Computed values

Task: estimate the r2SCAN result for Ba2PdAu3Al4 (space group P-4m2, #115).
Answer: imaginary part of the interband dielectric function at 3 eV 6.0 and imaginary part of the interband dielectric function at 5 eV 5.8

Task: estimate the r2SCAN result for CuAg5 (space group P4/mmm, #123).
Answer: imaginary part of the interband dielectric function at 3 eV 2.5 and imaginary part of the interband dielectric function at 5 eV 4.0

Q: What does r2SCAN give for Ti3Ni2Zn3 (space group P-62m, #189)?
A: The imaginary part of the interband dielectric function at 0.5 eV is 84, the imaginary part of the interband dielectric function at 0.75 eV is 37, the imaginary part of the interband dielectric function at 1 eV is 29, the imaginary part of the interband dielectric function at 1.25 eV is 34, the imaginary part of the interband dielectric function at 1.5 eV is 32 and the imaginary part of the interband dielectric function at 2 eV is 22.

Q: What does r2SCAN give for BaCaZn2Ge2 (space group P-3m1, #164)?
A: The imaginary part of the interband dielectric function at 3 eV is 9.7 and the imaginary part of the interband dielectric function at 5 eV is 6.7.

Q: What does r2SCAN give for Y6Ir5Pd (space group Immm, #71)?
A: The imaginary part of the interband dielectric function at 0.5 eV is 105, the imaginary part of the interband dielectric function at 0.75 eV is 60, the imaginary part of the interband dielectric function at 1 eV is 39, the imaginary part of the interband dielectric function at 1.25 eV is 25, the imaginary part of the interband dielectric function at 1.5 eV is 18 and the imaginary part of the interband dielectric function at 2 eV is 9.8.

Task: estimate the r2SCAN result for Rh2TiIn (space group I4/mmm, #139).
Answer: imaginary part of the interband dielectric function at 3 eV 23 and imaginary part of the interband dielectric function at 5 eV 8.1

Q: What does r2SCAN give for Nb2Mo2C3 (space group C2/m)?
A: The imaginary part of the interband dielectric function at 3 eV is 20 and the imaginary part of the interband dielectric function at 5 eV is 12.

Task: estimate the r2SCAN result for TiCrMnAl (space group F-43m, #216).
Answer: imaginary part of the interband dielectric function at 0.5 eV 16, imaginary part of the interband dielectric function at 0.75 eV 23, imaginary part of the interband dielectric function at 1 eV 29, imaginary part of the interband dielectric function at 1.25 eV 32, imaginary part of the interband dielectric function at 1.5 eV 30 and imaginary part of the interband dielectric function at 2 eV 26

Q: What does r2SCAN give for RhZn (space group C2/m, #12)?
A: The imaginary part of the interband dielectric function at 3 eV is 11 and the imaginary part of the interband dielectric function at 5 eV is 7.1.

Q: What does r2SCAN give for ScHfAu6 (space group Pmm2)?
A: The imaginary part of the interband dielectric function at 0.5 eV is 85, the imaginary part of the interband dielectric function at 0.75 eV is 39, the imaginary part of the interband dielectric function at 1 eV is 26, the imaginary part of the interband dielectric function at 1.25 eV is 21, the imaginary part of the interband dielectric function at 1.5 eV is 19 and the imaginary part of the interband dielectric function at 2 eV is 14.

Q: What does r2SCAN give for BaAu2Zn2 (space group I4/mmm, #139)?
A: The imaginary part of the interband dielectric function at 0.5 eV is 39, the imaginary part of the interband dielectric function at 0.75 eV is 28, the imaginary part of the interband dielectric function at 1 eV is 29, the imaginary part of the interband dielectric function at 1.25 eV is 26, the imaginary part of the interband dielectric function at 1.5 eV is 24 and the imaginary part of the interband dielectric function at 2 eV is 21.

Q: What does r2SCAN give for ScMgSi (space group I4/mmm, #139)?
A: The imaginary part of the interband dielectric function at 3 eV is 14 and the imaginary part of the interband dielectric function at 5 eV is 11.

Task: estimate the r2SCAN result for Pd2CuSn (space group P4/mmm, #123).
Answer: imaginary part of the interband dielectric function at 3 eV 9.2 and imaginary part of the interband dielectric function at 5 eV 6.7

Task: estimate the r2SCAN result for ScMgIn (space group P-62m, #189).
Answer: imaginary part of the interband dielectric function at 3 eV 9.5 and imaginary part of the interband dielectric function at 5 eV 8.6

Q: What does r2SCAN give for EuIrIn4 (space group Cmcm)?
A: The imaginary part of the interband dielectric function at 3 eV is 12 and the imaginary part of the interband dielectric function at 5 eV is 6.4.

Task: estimate the r2SCAN result for SrY3Ag4 (space group P4/mmm, #123).
Answer: imaginary part of the interband dielectric function at 3 eV 5.8 and imaginary part of the interband dielectric function at 5 eV 5.3

Task: estimate the r2SCAN result for La2Pd2GeAs (space group P-6m2, #187).
Answer: imaginary part of the interband dielectric function at 0.5 eV 18, imaginary part of the interband dielectric function at 0.75 eV 25, imaginary part of the interband dielectric function at 1 eV 27, imaginary part of the interband dielectric function at 1.25 eV 20, imaginary part of the interband dielectric function at 1.5 eV 18 and imaginary part of the interband dielectric function at 2 eV 12

Task: estimate the r2SCAN result for Y2TiPd3Ga4 (space group P-4m2, #115).
Answer: imaginary part of the interband dielectric function at 3 eV 7.9 and imaginary part of the interband dielectric function at 5 eV 6.7

Task: estimate the r2SCAN result for Cu7Al (space group Fm-3m, #225).
Answer: imaginary part of the interband dielectric function at 3 eV 6.7 and imaginary part of the interband dielectric function at 5 eV 6.0

Task: estimate the r2SCAN result for InNbS2 (space group P-6m2, #187).
Answer: imaginary part of the interband dielectric function at 0.5 eV 20, imaginary part of the interband dielectric function at 0.75 eV 23, imaginary part of the interband dielectric function at 1 eV 19, imaginary part of the interband dielectric function at 1.25 eV 16, imaginary part of the interband dielectric function at 1.5 eV 9.5 and imaginary part of the interband dielectric function at 2 eV 9.4

Task: estimate the r2SCAN result for Ca3ZnGe3 (space group C2/m).
Answer: imaginary part of the interband dielectric function at 0.5 eV 17, imaginary part of the interband dielectric function at 0.75 eV 14, imaginary part of the interband dielectric function at 1 eV 12, imaginary part of the interband dielectric function at 1.25 eV 12, imaginary part of the interband dielectric function at 1.5 eV 11 and imaginary part of the interband dielectric function at 2 eV 18

Q: What does r2SCAN give for Pd3Pt (space group I4/mmm, #139)?
A: The imaginary part of the interband dielectric function at 0.5 eV is 102, the imaginary part of the interband dielectric function at 0.75 eV is 60, the imaginary part of the interband dielectric function at 1 eV is 44, the imaginary part of the interband dielectric function at 1.25 eV is 36, the imaginary part of the interband dielectric function at 1.5 eV is 31 and the imaginary part of the interband dielectric function at 2 eV is 18.

Q: What does r2SCAN give for Pt4CuZnAl2 (space group R-3m, #166)?
A: The imaginary part of the interband dielectric function at 3 eV is 8.5 and the imaginary part of the interband dielectric function at 5 eV is 6.0.

Task: estimate the r2SCAN result for Ca2Zn2Sn (space group Immm, #71).
Answer: imaginary part of the interband dielectric function at 3 eV 9.3 and imaginary part of the interband dielectric function at 5 eV 5.4

Task: estimate the r2SCAN result for BaHfIr (space group P4/nmm).
Answer: imaginary part of the interband dielectric function at 0.5 eV 26, imaginary part of the interband dielectric function at 0.75 eV 13, imaginary part of the interband dielectric function at 1 eV 14, imaginary part of the interband dielectric function at 1.25 eV 21, imaginary part of the interband dielectric function at 1.5 eV 21 and imaginary part of the interband dielectric function at 2 eV 18

Q: What does r2SCAN give for Ca3AgAu2 (space group Cmmm, #65)?
A: The imaginary part of the interband dielectric function at 3 eV is 5.1 and the imaginary part of the interband dielectric function at 5 eV is 4.8.

Task: estimate the r2SCAN result for Y4InSnN (space group Cmcm, #63).
Answer: imaginary part of the interband dielectric function at 0.5 eV 17, imaginary part of the interband dielectric function at 0.75 eV 27, imaginary part of the interband dielectric function at 1 eV 25, imaginary part of the interband dielectric function at 1.25 eV 23, imaginary part of the interband dielectric function at 1.5 eV 24 and imaginary part of the interband dielectric function at 2 eV 13

Task: estimate the r2SCAN result for HfZr5N6 (space group C2/m, #12).
Answer: imaginary part of the interband dielectric function at 3 eV 0.68 and imaginary part of the interband dielectric function at 5 eV 3.5

Task: estimate the r2SCAN result for Ca2Mg2Cu3 (space group C2/m, #12).
Answer: imaginary part of the interband dielectric function at 3 eV 5.3 and imaginary part of the interband dielectric function at 5 eV 3.2

Task: estimate the r²SCAN+rVV10 result for BaRhAgSb2 (space group P4/nmm, #129).
Answer: imaginary part of the interband dielectric function at 3 eV 8.6 and imaginary part of the interband dielectric function at 5 eV 8.4

Task: estimate the r2SCAN result for Ta5RhPt4 (space group P4/mmm, #123).
Answer: imaginary part of the interband dielectric function at 0.5 eV 49, imaginary part of the interband dielectric function at 0.75 eV 30, imaginary part of the interband dielectric function at 1 eV 29, imaginary part of the interband dielectric function at 1.25 eV 26, imaginary part of the interband dielectric function at 1.5 eV 28 and imaginary part of the interband dielectric function at 2 eV 31

Q: What does r2SCAN give for NiRh3Pt4 (space group I4/mmm)?
A: The imaginary part of the interband dielectric function at 0.5 eV is 180, the imaginary part of the interband dielectric function at 0.75 eV is 90, the imaginary part of the interband dielectric function at 1 eV is 57, the imaginary part of the interband dielectric function at 1.25 eV is 45, the imaginary part of the interband dielectric function at 1.5 eV is 39 and the imaginary part of the interband dielectric function at 2 eV is 27.